Calculated properties

* Ta2SnTe4 [Imm2]: SOGGA volume 26.9 Å³ per atom
* NaAuTeSe2 [C2/c]: PBEsol+D3 (remark: doubtful: it relaxed to a cell whose proportions differ from the given one's by over 8%) directionally averaged hole effective mass (harmonic mean) 1.105 m_e
* TiSnSe [P4/nmm]: PBEsol+DMFT maximum dynamically screened moment of a d shell in the paramagnetic state 0.198 μ_B, largest instantaneous d-shell moment m_inst 1.610 μ_B, quasiparticle mass enhancement factor m*/m_b 1.250
* CuAlSSe [I2_12_12_1], +2% isotropic strain within the (010) plane: SevenNet-l3i5 (machine-learned potential) energy relative to the unstrained structure 3.937 meV atom⁻¹, average in-plane stress (tensile positive) 1.536 GPa